First-principles data

With PET-OMat-S (machine-learned potential), we obtain for B₃P₂Sb [P3m1] (ε_biax = +0.75% in the (0001) plane) a volume of 14.1 Å³ per atom.